Computed values

According to hybrid DFT (HSE06), cubic Na2Ba2(O2)3 (space group I2_13) has a theoretical least direct gap of 4.80 eV.
According to r2SCAN+rVV10, monoclinic ZrICl (space group C2/m) has a net moment of 0.00 μB/atom.
According to r2SCAN+rVV10, cubic AgCrS2 (space group Fd-3m) has a density of 5.46 g/cm³, an energy above competing phases of 66 meV/atom and a cohesive energy of 3.94 eV/atom.
At the r2SCAN+U level, orthorhombic MnCl2 (space group Pnnm) shows a largest atomic moment of 4.49 μB, a magnetisation of 0.00 T and a lead of parallel spins over the best other order of -28.6 meV per magnetic atom.
According to DFT (r2SCAN), rhombohedral Re6Co6Be (space group R-3m) has a density of 15.57 g/cm³, a cohesive energy of 5.94 eV/atom and a states at Fermi level of 0.99 per eV per atom.
According to r2SCAN+U, triclinic Mn2Fe5O12 (space group P1) has a largest atomic moment of 3.93 μB, a magnetisation of 0.00 T and a lead of parallel spins over the best other order of -138 meV per magnetic atom.
At the r2SCAN+rVV10 level, monoclinic CuNi2Cl6 (space group C2/m) shows a net moment of 0.00 μB/atom.
At the DFT (PBE) level, tetragonal AgZnPS4 (space group I-4) shows a net moment of 0.00 μB/atom.
At the hybrid DFT (HSE06) level, rhombohedral Ra2TiPoO6 (space group R3m) shows a theoretical least direct gap of 3.84 eV.
According to r2SCAN+U, trigonal Mg5Ni4O6(OH)3F3 (space group P3m1) has a density of 4.05 g/cm³.
According to r2SCAN+rVV10, ScU3Sb2Te3 (space group P63/mcm) has an energy of formation of -0.94 eV/atom.
At the hybrid DFT (HSE06) level, HgP2N4 (space group Ama2) shows a theoretical band gap of 3.24 eV.